{"formula": "GeO4Pb", "sg": "Pnc2", "case": "keeping the SnGeO4 lattice", "xc": "DFT (PBEsol)", "calculated band gap [eV]": 0.6}
{"formula": "ScW10Y", "sg": "C2/m", "xc": "hybrid DFT (HSE06)", "calculated band gap [eV]": 0.0}
{"formula": "NiO3Zr", "sg": "R-3", "case": "biaxially strained by +1.5% in the (10-10) plane", "xc": "hybrid DFT (HSE06)", "calculated band gap [eV]": 4.7}
{"formula": "Al2Ga2InP5", "sg": "Cm", "xc": "evGW@r²SCAN", "calculated band gap [eV]": 2.4}